A Re-on-Si substitution in quartz (silica) (space group P3_221, trigonal) (charge -1, spin 2, about C2 symmetry, nucleus: O with 2 Si at 1.60 to 1.62 Å, 4.04 Å from the atom with the most spin, mean of 2 alike) was studied in DD-PBE0 on HSE06 geometries (remark: the ground state is unsure), where its isotropic ¹⁷O hyperfine coupling a equals -0.72 MHz, its axial ¹⁷O hyperfine coupling b (A∥ = a + 2b) equals -0.22 MHz, its quadrupole coupling eQVzz/h of ¹⁷O equals -5.34 MHz and its net spin on the atom (in its Voronoi cell) equals 0.003 electrons.